Simulation summary

At the PBEsol level, copper tungsten oxide (Cu2W2O7) (P-1) shows a volume of 12.1 Å³ per atom.